a free-standing (111) film of 6 cation layers cut from polar orthorhombic (Pca21) Hf0.5Zr0.5O2, polar axis c, Hf and Zr in alternate planes, with 1 × (OH⁻ added on the positive face and H⁺ added on the negative face), doped with 2 La for Hf and 1 O vacancy per 45 Å² cell, dopants in the middle layers by PBEsol on r2SCAN+rVV10 geometries (remark: not checked against measurements; the doped film is only metastable) → solution energy (hexagonal La2O3 consumed, monoclinic HfO2 formed) 0.218 eV per La